DFT results

We ran DFT (r2SCAN) on Ag on Zn's site in MgZn7Se8 (F-43m) (an ordered alloy, on the 4b site with 4 Se neighbours at a mean 2.47 Å) and found that its distance between Ag and its nearest neighbor Se in the 0 charge state is 2.59 angstrom, its displacement of Ag from the lattice site in charge state 0 is 0.02 angstrom, its distance between Ag and its nearest neighbor Se in the -1 charge state is 2.60 angstrom and its displacement of Ag from the lattice site in charge state -1 is 0.04 angstrom.